First-principles data

When Be impurity in Ta₂C (space group P3̄m1) (chemical-potential range limited by precipitation of the pure elements or by vacancies forming spontaneously, without other compounds as competing phases) is calculated with RPBE on r2SCAN geometries (remark: not checked against measurements), the Ta-rich equilibrium activation enthalpy of interstitial diffusion, with its most stable site as the zero of energy is 3.60 eV and the C-rich equilibrium activation enthalpy of interstitial diffusion, with its most stable site as the zero of energy is 3.22 eV. We ran optB86b-vdW on r2SCAN geometries on Mo impurity in TiSi₂ (space group Cmcm) (chemical-potential range limited by precipitation of the pure elements or by vacancies forming spontaneously, without other compounds as competing phases) (remark: not checked against measurements) and found that its Ti-rich equilibrium activation enthalpy of interstitial diffusion, with its most stable site as the zero of energy is 5.25 eV and its Si-rich equilibrium activation enthalpy of interstitial diffusion, with its most stable site as the zero of energy is 6.14 eV. We ran optB86b-vdW on r2SCAN geometries on Ge impurity in Mo₂C (space group Pbcn) (chemical-potential range limited by precipitation of the pure elements or by vacancies forming spontaneously, without other compounds as competing phases) (remark: not checked against measurements) and found that its Mo-rich equilibrium activation enthalpy of interstitial diffusion, with its most stable site as the zero of energy is 2.94 eV and its C-rich equilibrium activation enthalpy of interstitial diffusion, with its most stable site as the zero of energy is 3.22 eV. When Rh impurity in TiB₂ (space group P6/mmm) (chemical-potential range limited by precipitation of the pure elements or by vacancies forming spontaneously, without other compounds as competing phases) is calculated with optB86b-vdW on r2SCAN geometries (remark: not checked against measurements; may not be converged with the cell's size; this route is in doubt), the Ti-rich equilibrium activation enthalpy of interstitial diffusion, with its most stable site as the zero of energy is 6.04 eV and the B-rich equilibrium activation enthalpy of interstitial diffusion, with its most stable site as the zero of energy is 9.02 eV. When Pd impurity in TaN (space group P6̄2m) (chemical-potential range limited by precipitation of the pure elements or by vacancies forming spontaneously, without other compounds as competing phases) is calculated with optB86b-vdW on r2SCAN geometries (remark: not checked against measurements; may not be converged with the cell's size; this route is in doubt), the Ta-rich equilibrium activation enthalpy of interstitial diffusion, with its most stable site as the zero of energy is 6.84 eV and the N-rich equilibrium activation enthalpy of interstitial diffusion, with its most stable site as the zero of energy is 9.53 eV. When dissolved Cd in Nb2N (space group P-31m) (rich limits set by the pure elements or spontaneous vacancies, ignoring other compounds) is calculated with PBEsol on r2SCAN geometries (remark: not checked against measurements), the Nb-rich equilibrium activation enthalpy of interstitial diffusion, with its most stable site as the zero of energy is 5.64 eV and the N-rich equilibrium activation enthalpy of interstitial diffusion, with its most stable site as the zero of energy is 7.25 eV. We ran optB86b-vdW on r2SCAN geometries on Fe impurity in VN (space group P6̄m2) (chemical-potential range limited by precipitation of the pure elements or by vacancies forming spontaneously, without other compounds as competing phases) (remark: not checked against measurements) and found that its V-rich equilibrium activation enthalpy of interstitial diffusion, with its most stable site as the zero of energy is 6.68 eV and its N-rich equilibrium activation enthalpy of interstitial diffusion, with its most stable site as the zero of energy is 9.41 eV. We ran r²SCAN on In impurity in Ti₂N (space group P4₂/mnm) (chemical-potential range limited by precipitation of the pure elements or by vacancies forming spontaneously, without other compounds as competing phases) (remark: not checked against measurements; a lower, disordered structure isn't counted; this route is in doubt) and found that its Ti-rich equilibrium activation enthalpy of interstitial diffusion, with its most stable site as the zero of energy is 3.13 eV and its N-rich equilibrium activation enthalpy of interstitial diffusion, with its most stable site as the zero of energy is 5.33 eV.